Calculated properties

Compound	Space group	Functional	Result
NaSn$_2$SbCl$_8$	No. 10	r2SCAN+rVV10	splitting of the top two valence bands 0.89 eV
Sr3CaMn3TiO12	Pma2	HSE06 hybrid DFT	calculated band gap 1.9 eV